Relaxed structures from a DFT study of As on Al's site near the interface of Al2O3 on cation-terminated In0.5Ga0.5As(001)

They can include metastable forms and reference structures, such as a clean host or a free molecule. Learned potentials proposed many of the starting structures, and made any amorphous part.

A periodic cell (Al57As49Ga28H2In28O98, charge +2), relaxed in r2SCAN:
262
Lattice="11.849 0 0 0 11.7451 0 0.4268 0.5867 31.418" pbc="T T T"
In 6.534 5.653 0.036
In 0.498 0.09 0.12
Ga 9.09 3.135 0.106
O 7.937 10.648 0.165
Ga 2.697 3.306 0.274
In 11.42 6.634 0.319
In 6.148 0.058 0.493
Ga 2.935 9.141 0.879
Ga 8.996 9.301 0.896
As 4.406 4.742 1.522
As 7.664 1.814 1.673
As 10.268 4.701 1.664
As 1.715 1.662 1.849
As 1.567 7.45 1.848
As 7.556 7.475 1.755
As 10.584 10.78 1.928
As 4.443 10.606 2.021
In 0.062 3.206 3.124
In 5.938 3.263 3.086
Ga 9.039 0.367 3.241
Ga 3.12 6.06 3.204
Ga 8.896 6.059 3.248
In 6.017 8.944 3.304
In 0.11 9.095 3.342
Ga 3.029 0.324 3.411
As 1.71 4.606 4.637
As 7.663 10.52 4.625
As 4.487 1.778 4.719
As 10.333 1.828 4.725
As 7.538 4.613 4.698
As 10.315 7.547 4.676
As 4.353 7.565 4.741
As 1.712 10.525 4.809
In 6.058 0.218 6.123
In 0.112 6.094 6.107
Ga 8.977 9.045 6.126
In 11.903 0.283 6.164
Ga 3.056 3.183 6.154
Ga 8.937 3.207 6.183
In 5.99 6.106 6.175
Ga 3.047 9.048 6.233
As 1.691 1.72 7.627
As 7.612 1.693 7.636
As 4.398 4.633 7.641
As 10.344 4.656 7.611
As 1.667 7.557 7.638
As 7.605 7.594 7.612
As 4.444 10.527 7.628
As 10.324 10.509 7.608
Ga 3.054 0.236 9.066
Ga 8.972 0.217 9.079
In 6.005 3.16 9.086
In 11.92 3.17 9.083
Ga 3.033 6.088 9.078
Ga 8.983 6.122 9.053
In 6.005 9.041 9.093
In 11.9 9.027 9.073
As 7.63 4.646 10.525
As 4.416 7.529 10.538
As 1.669 10.497 10.512
As 4.409 1.693 10.556
As 10.341 1.675 10.555
As 1.651 4.657 10.556
As 10.33 7.546 10.572
As 7.611 10.495 10.559
Ga 3.001 8.981 11.927
In 6.045 0.251 12.005
Ga 3.025 3.178 11.959
Ga 8.985 3.176 11.98
In 6.05 6.101 12.01
Ga 8.943 8.996 12.003
In 11.936 11.939 12.01
In 11.918 6.09 12.069
As 4.398 10.429 13.328
As 1.662 1.737 13.434
As 4.415 4.624 13.429
As 7.625 1.76 13.476
As 10.337 4.582 13.541
As 1.663 7.592 13.526
As 10.306 10.447 13.455
As 7.633 7.528 13.557
Ga 3.045 11.91 14.689
Ga 9.027 12.014 14.85
In 5.966 3.183 14.938
Ga 3.083 6.084 14.877
In 5.935 9.027 14.875
In 11.916 3.101 15.026
Ga 8.951 5.985 15.03
In 11.801 8.962 14.994
As 4.5 1.414 16.232
As 1.577 10.649 16.196
As 7.539 10.61 16.221
As 1.834 4.561 16.372
As 4.412 7.542 16.414
As 10.377 1.527 16.498
As 7.574 4.502 16.542
As 10.363 7.376 16.588
Ga 2.776 9.002 17.469
Ga 8.778 8.996 17.523
Ga 3.028 2.733 17.564
In 6.252 6.349 17.825
In 0.434 0.407 18.032
In 6.258 0.386 17.969
Ga 8.901 2.838 17.95
In 0.438 6.055 17.972
O 1.498 7.826 18.207
O 7.396 8.023 18.365
O 1.568 2.125 18.622
O 7.893 1.494 18.883
O 4.263 3.026 19.017
H 9.672 3.719 18.971
O 2.657 9.947 19.103
O 8.678 10.096 19.152
O 3.597 5.952 19.544
O 4.661 12.067 19.483
O 0.636 4.803 19.692
Al 1.2 8.685 19.706
Al 7.185 9.168 19.698
O 11.399 9.363 19.81
O 6.485 5.767 19.897
O 5.552 9.636 19.883
Al 1.033 3.106 19.993
O 11.627 11.796 19.956
Al 3.834 4.346 20.055
Al 4.035 10.484 20.118
Al 10.147 10.685 20.111
Al 4.696 1.844 20.34
O 12.032 7.22 20.621
Al 8.049 1.533 20.719
O 6.344 2.282 20.799
O 11.421 2.589 20.792
O 2.504 3.417 20.972
Al 3.297 6.868 20.966
O 2.452 8.353 20.981
O 9.577 0.559 21.103
Al 0.564 5.668 21.242
O 7.415 8.067 21.204
As 6.36 6.682 21.28
Al 11.021 8.476 21.409
O 8.562 3.192 21.505
O 4.784 4.136 21.522
O 9.587 9.675 21.497
Al 11.448 0.913 21.578
O 4.851 7.199 21.793
O 3.22 10.652 21.806
Al 10.305 3.398 21.945
Al 6.654 3.726 21.86
O 7.346 12.001 21.913
O 4.332 1.231 22.015
O 2.266 5.797 21.997
O 11.018 5.03 22.194
O 1.31 1.093 22.299
O 6.941 5.556 22.447
O 9.967 7.495 22.523
O 0.407 9.191 22.511
Al 2.225 9.28 22.489
Al 3.104 4.221 22.564
Al 8.598 8.653 22.615
Al 5.981 1.088 22.661
Al 9.024 11.561 22.792
Al 2.89 12.16 22.754
O 10.927 11.554 23.016
O 11.053 2.455 23.262
O 6.486 2.74 23.325
Al 10.307 6.091 23.508
O 1.656 3.841 23.666
O 2.931 8.14 23.7
O 8.602 10.078 23.742
Al 1.054 2.144 23.769
O 4.17 4.915 23.841
Al 11.857 10.334 23.834
O 8.876 1.255 23.909
O 7.657 7.811 23.877
O 1.843 10.422 24.084
Al 7.197 6.175 24.218
Al 3.732 6.636 24.242
O 2.881 1.342 24.293
O 8.935 5.295 24.262
O 6.194 0.524 24.386
O 11.763 6.405 24.479
Al 7.373 1.849 24.57
Al 1.136 5.139 24.84
O 5.363 7 24.76
Al 10.345 1.743 24.897
Al 2.419 9.104 25.144
O 12.136 1.468 25.204
Al 8.215 9.047 25.171
O 11.06 9.626 25.232
Al 5.097 4.497 25.295
O 6.805 4.819 25.261
O 2.546 6.015 25.419
O 6.414 9.633 25.433
O 9.504 7.652 25.61
Al 8.58 4.202 25.718
O 10.28 3.422 25.788
Al 11.421 7.84 25.752
Al 3.703 1.422 25.884
Al 6.12 11.301 25.883
O 7.868 2.579 26.031
O 4.683 2.941 25.998
Al 5.447 8.294 26.005
O 1.27 8.373 26.236
O 3.745 8.811 26.238
O 9.773 0.556 26.255
O 1.047 4.289 26.384
O 4.583 11.783 26.541
Al 10.319 10.57 26.727
Al 0.756 1.082 26.835
O 8.628 9.78 26.755
O 4.551 5.318 26.871
O 2.417 1.496 27.12
Al 2.621 5.102 27.124
O 11.175 6.594 27.079
Al 9.408 6.701 27.096
O 6.646 7.486 27.079
O 12.12 11.208 27.079
Al 11.406 3.688 27.16
O 6.967 12.123 27.224
O 8.735 5.098 27.262
Al 8.492 1.333 27.378
Al 2.611 8.104 27.619
Al 4.88 3.646 27.794
O 11.557 2.073 27.876
Al 5.646 6.334 28.107
O 1.93 6.471 28.054
Al 7.671 8.874 28.08
O 10.852 9.465 28.214
O 3.136 3.803 28.252
O 4.215 7.548 28.35
O 6.053 9.7 28.402
Al 5.448 12.1 28.4
O 4.933 2.079 28.515
O 8.771 2.717 28.509
O 6.279 4.627 28.472
Al 12.111 6.225 28.505
O 8.891 7.504 28.508
Al 0.402 10.413 28.627
Al 8.024 4.26 28.737
O 11.752 4.511 28.743
O 1.99 9.523 28.697
Al 3.096 1.93 28.789
O 9.284 12.093 28.822
O 3.729 11.886 29.153
Al 10.657 1.366 29.273
Al 5.211 8.554 29.424
Al 10.02 8.513 29.498
O 8.459 9.549 29.551
O 6.212 7.115 29.731
O 11.438 7.216 29.717
O 11.801 11.744 29.749
Al 3.046 10.462 29.79
Al 8.141 11.212 29.831
O 1.716 2.115 29.917
O 6.55 12.006 29.857
Al 0.653 3.533 30.073
O 8.335 4.771 30.446
O 10.904 2.663 30.581
O 4.195 9.35 30.582
H 4.134 3.217 30.707
O 1.523 4.64 31.099
O 10.48 8.854 31.21
O 2.163 10.757 31.271

A periodic cell (Al57As49Ga28H2In28O98, charge +1, net moment 1 μB), relaxed in r2SCAN:
262
Lattice="11.849 0 0 0 11.7451 0 0.4268 0.5867 31.418" pbc="T T T"
In 0.47 0.112 0.047
In 6.547 5.617 0.008
Ga 9.107 3.13 0.091
O 7.885 10.592 0.134
Ga 2.655 3.308 0.229
In 11.452 6.595 0.264
In 6.144 0.06 0.455
Ga 8.988 9.273 0.838
Ga 2.924 9.169 0.861
As 4.393 4.742 1.51
As 7.662 1.81 1.659
As 10.27 4.712 1.66
As 7.551 7.462 1.741
As 1.693 1.661 1.825
As 1.564 7.463 1.831
As 10.56 10.781 1.881
As 4.438 10.633 2.013
In 0.064 3.22 3.11
In 5.936 3.272 3.067
Ga 9.035 0.367 3.222
Ga 3.125 6.081 3.186
Ga 8.902 6.075 3.24
In 6.02 8.96 3.272
In 0.097 9.115 3.305
Ga 3.021 0.351 3.396
As 1.706 4.634 4.629
As 7.652 10.539 4.621
As 4.478 1.807 4.716
As 10.326 1.845 4.709
As 7.538 4.628 4.688
As 4.353 7.597 4.727
As 10.313 7.578 4.671
As 1.702 10.543 4.79
In 6.054 0.249 6.128
In 0.113 6.128 6.112
Ga 8.976 9.078 6.134
In 11.905 0.314 6.155
Ga 3.056 3.222 6.163
Ga 8.939 3.232 6.185
In 5.994 6.139 6.164
Ga 3.047 9.081 6.231
As 7.61 1.728 7.64
As 1.688 1.754 7.622
As 4.401 4.684 7.639
As 10.34 4.693 7.612
As 1.668 7.599 7.64
As 7.6 7.627 7.611
As 4.437 10.564 7.633
As 10.325 10.553 7.607
Ga 3.051 0.282 9.093
Ga 8.98 0.264 9.105
In 6.011 3.215 9.103
In 11.926 3.213 9.1
Ga 3.041 6.143 9.105
Ga 8.979 6.164 9.078
In 6.009 9.081 9.115
In 11.909 9.084 9.092
As 7.623 4.701 10.549
As 1.657 10.564 10.54
As 10.349 1.726 10.571
As 4.406 1.754 10.558
As 1.659 4.707 10.559
As 4.414 7.589 10.567
As 10.335 7.602 10.569
As 7.617 10.541 10.568
In 6.05 0.316 12.023
Ga 3.027 3.235 12
Ga 8.996 3.234 12.017
Ga 3.001 9.058 11.977
Ga 8.963 9.055 12.038
In 11.938 0.266 12.086
In 6.041 6.153 12.071
In 11.929 6.154 12.084
As 4.385 10.54 13.349
As 1.657 1.834 13.488
As 7.637 1.809 13.483
As 10.368 4.643 13.544
As 4.409 4.662 13.474
As 1.653 7.66 13.537
As 10.311 10.5 13.503
As 7.65 7.598 13.564
Ga 3.08 0.302 14.777
Ga 8.995 0.306 14.918
Ga 3.022 6.114 14.916
In 5.999 9.183 14.871
In 5.973 3.196 14.993
Ga 9.01 6.064 15.05
In 11.952 3.239 15.133
In 11.812 9.015 15.075
As 1.607 10.727 16.215
As 4.511 1.505 16.349
As 4.452 7.615 16.299
As 7.457 10.773 16.326
As 10.383 1.601 16.509
As 7.642 4.545 16.495
As 1.782 4.735 16.514
As 10.37 7.442 16.652
Ga 2.886 9.067 17.414
Ga 8.752 9.094 17.497
Ga 3.129 2.966 17.689
In 6.318 6.453 17.654
In 0.457 0.513 18.044
Ga 8.877 2.821 18.017
O 1.515 8.01 18.141
In 6.082 0.41 18.32
In 0.436 6.218 18.305
O 7.366 8.106 18.371
O 1.668 2.143 18.593
O 7.878 1.476 18.922
O 4.402 3.364 18.998
H 9.607 3.75 19.022
O 2.842 10.005 19.092
O 8.766 10.111 19.133
O 3.566 6.059 19.48
O 4.337 0.679 19.597
Al 1.376 8.987 19.592
O 0.725 4.626 19.713
O 6.327 5.694 19.695
Al 7.227 9.252 19.739
O 5.759 10.228 19.71
O 11.529 9.345 19.846
Al 4.716 4.864 19.9
O 11.689 11.772 19.953
Al 1.196 2.976 20.079
Al 10.22 10.645 20.137
Al 4.063 10.762 20.172
O 11.712 6.935 20.422
Al 4.4 2.219 20.607
As 7.703 6.258 20.744
Al 8.043 1.432 20.754
O 11.505 2.513 20.813
O 6.303 2.111 20.896
O 2.238 8.261 20.937
Al 3.157 6.782 20.992
O 9.615 0.491 21.11
O 2.655 2.94 21.093
O 7.399 8.067 21.122
Al 0.429 5.502 21.209
Al 11.042 8.344 21.341
O 4.866 3.964 21.419
O 9.642 9.568 21.447
O 8.579 3.072 21.484
Al 11.471 0.858 21.645
O 3.204 10.566 21.795
Al 10.313 3.271 21.938
Al 6.699 3.6 21.914
O 2.077 5.601 21.899
O 7.395 11.873 21.933
O 4.462 6.815 22.061
O 4.331 1.114 22.179
O 10.938 4.907 22.22
O 7.077 5.42 22.222
O 1.295 0.925 22.386
Al 3.062 4.105 22.451
O 9.922 7.383 22.468
Al 8.571 8.589 22.549
O 0.368 9.029 22.542
Al 2.192 9.182 22.467
Al 6.013 1.009 22.627
Al 9.035 11.492 22.819
Al 2.885 12.036 22.857
O 10.91 11.442 23.027
O 11.04 2.299 23.231
O 6.532 2.637 23.361
Al 10.293 6.023 23.512
O 1.618 3.746 23.619
O 4.164 4.711 23.717
Al 3.906 6.578 23.72
O 2.885 8.091 23.685
O 8.608 9.986 23.711
Al 1.089 2.053 23.799
O 7.652 7.727 23.831
Al 11.852 10.225 23.821
O 8.865 1.174 23.948
Al 7.157 6.07 24.017
O 1.837 10.354 24.064
O 8.921 5.226 24.231
O 2.824 1.271 24.371
O 11.777 6.356 24.444
O 6.206 12.162 24.395
Al 7.352 1.75 24.619
Al 1.22 5.112 24.743
O 5.37 6.809 24.708
Al 10.338 1.687 24.897
Al 8.205 8.946 25.124
Al 2.432 8.992 25.117
O 12.114 1.459 25.237
Al 5.024 4.593 25.246
O 6.78 4.749 25.155
O 11.06 9.56 25.241
O 2.673 5.918 25.286
O 6.386 9.532 25.415
O 9.506 7.582 25.565
Al 8.52 4.158 25.665
Al 11.433 7.77 25.712
O 10.241 3.369 25.759
Al 3.708 1.436 25.899
Al 5.425 8.145 25.896
Al 6.099 11.204 25.882
O 4.648 2.986 25.994
O 7.838 2.524 26.074
O 1.271 8.318 26.233
O 3.763 8.745 26.233
O 9.768 0.501 26.272
O 1.045 4.297 26.321
O 4.591 11.783 26.565
O 8.615 9.704 26.719
Al 10.312 10.507 26.701
Al 0.754 1.053 26.847
O 4.572 5.338 26.908
Al 2.641 5.101 27.02
Al 9.393 6.641 27.048
O 11.158 6.551 27.05
O 2.411 1.476 27.14
Al 11.418 3.669 27.08
O 6.595 7.456 27.09
O 12.114 11.177 27.068
O 8.711 5.038 27.228
O 6.963 12.051 27.221
Al 8.479 1.273 27.364
Al 2.622 8.08 27.605
Al 4.879 3.651 27.752
O 11.561 2.074 27.871
O 1.939 6.441 28
Al 7.652 8.819 28.048
Al 5.621 6.316 28.131
O 3.124 3.805 28.219
O 10.842 9.445 28.217
Al 12.126 6.195 28.445
O 4.186 7.541 28.422
Al 5.426 12.102 28.368
O 4.932 2.087 28.501
O 8.852 2.66 28.541
O 6.293 4.597 28.493
O 8.887 7.447 28.47
O 6.082 9.697 28.458
Al 12.229 10.412 28.622
Al 8.041 4.209 28.708
O 11.743 4.49 28.692
O 1.975 9.517 28.698
Al 3.097 1.95 28.767
O 9.241 12.038 28.82
Al 10.55 1.421 29.219
O 3.724 11.897 29.165
Al 5.209 8.552 29.439
Al 10.014 8.462 29.461
O 8.457 9.481 29.541
O 11.452 7.174 29.68
O 11.755 11.775 29.718
O 6.207 7.103 29.752
Al 3.036 10.464 29.769
Al 8.083 11.141 29.786
O 6.528 12.014 29.842
O 1.736 2.136 29.932
Al 0.64 3.534 30.014
O 8.347 4.74 30.431
O 10.901 2.67 30.579
O 4.192 9.371 30.595
H 4.144 3.265 30.696
O 1.481 4.65 31.076
O 10.479 8.801 31.188
O 2.144 10.771 31.258

A periodic cell (Al57As49Ga28H2In28O98), relaxed in r2SCAN:
262
Lattice="11.849 0 0 0 11.7451 0 0.4268 0.5867 31.418" pbc="T T T"
In 6.542 5.632 0.022
In 0.472 0.118 0.065
Ga 9.104 3.141 0.098
O 7.89 10.602 0.137
Ga 2.664 3.32 0.243
In 11.445 6.608 0.275
In 6.147 0.068 0.465
Ga 2.924 9.176 0.868
Ga 8.989 9.282 0.852
As 4.395 4.75 1.517
As 7.662 1.821 1.662
As 10.268 4.718 1.664
As 7.548 7.475 1.75
As 1.693 1.675 1.831
As 1.561 7.473 1.836
As 10.562 10.787 1.89
As 4.438 10.639 2.015
In 0.064 3.229 3.123
In 5.937 3.279 3.078
Ga 9.037 0.376 3.227
Ga 3.122 6.091 3.192
Ga 8.9 6.083 3.246
In 6.018 8.972 3.287
In 0.098 9.123 3.319
Ga 3.023 0.36 3.399
As 1.707 4.645 4.637
As 7.654 10.55 4.628
As 4.479 1.81 4.722
As 10.326 1.85 4.717
As 7.537 4.638 4.695
As 4.352 7.602 4.734
As 10.313 7.58 4.678
As 1.703 10.557 4.795
In 6.055 0.256 6.134
In 0.114 6.136 6.119
Ga 8.977 9.084 6.132
In 11.906 0.321 6.162
Ga 3.057 3.229 6.16
Ga 8.939 3.239 6.184
In 5.994 6.147 6.169
Ga 3.046 9.091 6.229
As 7.61 1.738 7.646
As 1.688 1.766 7.628
As 4.402 4.687 7.645
As 10.34 4.696 7.618
As 1.669 7.61 7.645
As 7.6 7.638 7.616
As 4.438 10.568 7.639
As 10.325 10.557 7.612
Ga 3.051 0.289 9.083
Ga 8.979 0.27 9.097
In 6.01 3.22 9.102
In 11.925 3.22 9.1
Ga 3.042 6.149 9.094
Ga 8.98 6.171 9.068
In 6.009 9.088 9.113
In 11.91 9.092 9.092
As 1.661 10.573 10.542
As 10.349 1.727 10.574
As 4.406 1.756 10.56
As 1.661 4.716 10.56
As 7.626 4.709 10.551
As 4.415 7.591 10.569
As 10.335 7.605 10.57
As 7.618 10.55 10.569
In 6.05 0.321 12.015
Ga 3.027 3.24 11.987
Ga 8.996 3.238 12.006
Ga 3.004 9.063 11.964
Ga 8.963 9.06 12.024
In 11.939 0.27 12.078
In 6.041 6.157 12.063
In 11.931 6.16 12.074
As 4.388 10.542 13.35
As 1.659 1.838 13.487
As 7.638 1.814 13.484
As 10.371 4.646 13.541
As 4.41 4.664 13.473
As 1.656 7.666 13.535
As 10.31 10.503 13.501
As 7.65 7.604 13.563
Ga 3.081 0.305 14.763
Ga 8.996 0.308 14.905
Ga 3.023 6.119 14.901
In 6.001 9.185 14.862
In 5.971 3.198 14.982
Ga 9.012 6.068 15.032
In 11.953 3.243 15.12
In 11.813 9.02 15.063
As 1.61 10.731 16.212
As 4.509 1.508 16.347
As 4.453 7.618 16.297
As 7.463 10.772 16.326
As 10.382 1.606 16.504
As 7.645 4.546 16.488
As 1.785 4.74 16.509
As 10.371 7.443 16.646
Ga 2.886 9.071 17.407
Ga 8.756 9.094 17.488
In 6.323 6.455 17.639
Ga 3.128 2.972 17.676
In 0.454 0.522 18.029
Ga 8.877 2.829 18.004
O 1.52 8.011 18.145
In 6.083 0.416 18.294
In 0.433 6.22 18.285
O 7.373 8.102 18.371
O 1.671 2.147 18.593
O 7.875 1.486 18.92
O 4.4 3.367 18.997
H 9.605 3.749 19.022
O 2.844 10.008 19.093
O 8.77 10.109 19.133
O 3.571 6.065 19.483
O 4.347 0.681 19.601
Al 1.381 8.99 19.59
O 0.726 4.633 19.711
O 6.332 5.697 19.693
Al 7.228 9.254 19.731
O 5.759 10.221 19.715
Al 4.719 4.868 19.892
O 11.534 9.352 19.85
O 11.689 11.778 19.947
Al 1.198 2.983 20.073
Al 10.223 10.648 20.13
Al 4.069 10.763 20.168
O 11.715 6.944 20.426
Al 4.401 2.225 20.599
Al 8.044 1.441 20.746
As 7.706 6.263 20.736
O 11.51 2.519 20.816
O 6.305 2.122 20.898
O 2.241 8.268 20.94
Al 3.162 6.79 20.991
O 9.617 0.498 21.107
O 2.655 2.946 21.092
O 7.406 8.071 21.119
Al 0.433 5.511 21.204
Al 11.047 8.352 21.342
O 4.865 3.975 21.418
O 9.647 9.577 21.45
O 8.583 3.079 21.484
Al 11.475 0.858 21.632
O 3.208 10.575 21.799
Al 10.318 3.276 21.937
Al 6.701 3.61 21.913
O 2.081 5.609 21.899
O 7.398 11.884 21.932
O 4.465 6.833 22.064
O 4.333 1.129 22.181
O 10.942 4.914 22.218
O 7.082 5.428 22.221
O 1.295 0.931 22.386
Al 3.067 4.112 22.447
O 9.925 7.393 22.471
Al 8.573 8.596 22.546
O 0.371 9.037 22.546
Al 2.195 9.191 22.468
Al 6.016 1.022 22.621
Al 9.038 11.499 22.814
Al 2.889 12.049 22.853
O 10.914 11.451 23.024
O 11.042 2.315 23.239
O 6.537 2.649 23.361
Al 10.297 6.028 23.509
O 1.622 3.753 23.62
O 4.166 4.724 23.716
Al 3.908 6.589 23.719
O 2.884 8.1 23.689
O 8.609 9.994 23.708
Al 1.086 2.061 23.797
O 7.653 7.736 23.831
Al 11.853 10.235 23.821
O 8.87 1.179 23.947
Al 7.162 6.078 24.013
O 1.837 10.362 24.069
O 8.924 5.234 24.232
O 2.825 1.279 24.371
O 11.778 6.361 24.447
O 6.21 12.171 24.392
Al 7.358 1.757 24.614
Al 1.221 5.117 24.744
O 5.368 6.819 24.71
Al 10.34 1.697 24.899
Al 2.431 9.001 25.12
Al 8.206 8.956 25.122
O 12.116 1.464 25.238
Al 5.024 4.609 25.247
O 6.78 4.761 25.155
O 11.06 9.57 25.242
O 2.673 5.924 25.289
O 6.386 9.541 25.413
O 9.507 7.592 25.567
Al 8.521 4.168 25.668
Al 11.432 7.778 25.714
O 10.242 3.379 25.765
Al 3.709 1.447 25.899
Al 5.424 8.155 25.898
Al 6.102 11.216 25.881
O 4.647 3 25.992
O 7.841 2.533 26.068
O 1.27 8.326 26.235
O 3.762 8.754 26.236
O 9.769 0.51 26.275
O 1.044 4.303 26.322
O 4.593 11.794 26.56
O 8.615 9.716 26.716
Al 10.312 10.516 26.703
Al 0.757 1.06 26.848
O 4.572 5.351 26.91
Al 2.64 5.109 27.022
O 2.413 1.485 27.14
Al 11.419 3.676 27.086
O 11.158 6.559 27.054
Al 9.393 6.652 27.051
O 6.594 7.467 27.09
O 12.117 11.185 27.071
O 8.707 5.052 27.229
O 6.966 12.062 27.22
Al 8.481 1.287 27.369
Al 2.623 8.088 27.61
Al 4.879 3.661 27.753
O 11.559 2.078 27.87
O 1.937 6.449 28.002
Al 7.65 8.834 28.047
Al 5.621 6.327 28.136
O 3.124 3.813 28.218
O 10.842 9.454 28.217
O 4.186 7.549 28.425
Al 5.431 12.109 28.371
O 4.933 2.094 28.496
O 8.834 2.675 28.537
O 6.289 4.609 28.494
Al 12.124 6.203 28.453
O 8.885 7.461 28.47
O 6.075 9.707 28.451
Al 12.231 10.418 28.625
Al 8.036 4.225 28.714
O 11.746 4.497 28.695
O 1.978 9.525 28.699
Al 3.098 1.958 28.771
O 9.247 12.054 28.825
Al 10.569 1.417 29.23
O 3.727 11.904 29.163
Al 5.209 8.562 29.441
Al 10.012 8.474 29.465
O 8.455 9.498 29.533
O 11.449 7.185 29.684
O 11.763 11.777 29.724
O 6.21 7.116 29.753
Al 3.038 10.473 29.774
Al 8.09 11.158 29.794
O 6.532 12.023 29.844
O 1.731 2.138 29.926
Al 0.643 3.541 30.023
O 8.347 4.755 30.432
O 10.902 2.677 30.578
O 4.194 9.38 30.596
H 4.135 3.265 30.694
O 1.491 4.659 31.072
O 10.474 8.814 31.188
O 2.147 10.78 31.259
